formula & symmetry & method & result \\
\hline
C3H5N5O3Zn & Cc & r²SCAN & powder d 2.04 pm/V; largest d with pump and harmonic polarised alike 3.19 pm/V; Miller ratio 0.353 pm/V \\
Cu2MgS2Se2Si & Fmm2 & r²SCAN & powder d 6.12 pm/V; largest d with pump and harmonic polarised alike 10.1 pm/V; Miller ratio 0.035 pm/V \\
BaGeSe2 & Pmc21 & r²SCAN & powder d 30.3 pm/V; largest d with pump and harmonic polarised alike 52.8 pm/V; Miller ratio 0.076 pm/V \\
Al2SiTe & I-42d & r²SCAN & powder d 51.0 pm/V; largest d with pump and harmonic polarised alike 69.6 pm/V; Miller ratio 0.078 pm/V \\
B3CaHO6 & Pna21 & r²SCAN & powder d 0.62 pm/V; largest d with pump and harmonic polarised alike 0.88 pm/V; Miller ratio 0.130 pm/V \\
MgCd2O3 & Cmc21 & r²SCAN & powder d 10.2 pm/V; largest d with pump and harmonic polarised alike 24.6 pm/V; Miller ratio 0.291 pm/V \\
cubic zirconium oxide sulfide & - & r²SCAN & powder d 19.7 pm/V; largest d with pump and harmonic polarised alike 26.9 pm/V; refractive index 2.647; Miller ratio 0.091 pm/V \\
AlInP2S8 & P222 & r²SCAN & powder d 2.36 pm/V; largest d with pump and harmonic polarised alike 3.22 pm/V; Miller ratio 0.098 pm/V \\
SnB2O3F2 & P31m & r²SCAN & powder d 1.23 pm/V; largest d with pump and harmonic polarised alike 1.72 pm/V; Miller ratio 0.106 pm/V \\
caesium iodate (CsIO3) & R3m & r²SCAN & powder d 5.73 pm/V; largest d with pump and harmonic polarised alike 7.75 pm/V; Miller ratio 0.545 pm/V \\
DyCuS2 & Pnma & r²SCAN & powder d 0.00 pm/V; largest d with pump and harmonic polarised alike 0.00 pm/V \\
BiOSbSr4 & I4mm & r²SCAN & powder d 7.48 pm/V; largest d with pump and harmonic polarised alike 9.76 pm/V; Miller ratio 0.026 pm/V \\
lanthanum gallium silicate (La3Ga5SiO14) & P3 & r²SCAN & powder d 1.56 pm/V; largest d with pump and harmonic polarised alike 2.23 pm/V; Miller ratio 0.078 pm/V \\
cadmium(II) sulfide (CdS) & R3m & r²SCAN & powder d 8.35 pm/V; largest d with pump and harmonic polarised alike 14.0 pm/V; Miller ratio 0.097 pm/V \\
Ga2S2Te2Zn & P1 & r²SCAN & powder d 45.2 pm/V; largest d with pump and harmonic polarised alike 86.3 pm/V; Miller ratio 0.172 pm/V \\
AsFS5 & P1 & r²SCAN & powder d 13.8 pm/V; largest d with pump and harmonic polarised alike 26.9 pm/V; Miller ratio 0.162 pm/V \\